crystal	case	functional	remark	minimum segregation energy over all sites, relative to the most stable bulk W site (negative if bound) [eV]
O at the Σ5 (210)[001] symmetric tilt grain boundary in bcc W	1.11 solute atoms/nm²	RPBE	the same calculation in r2SCAN missed its lab check	-3.11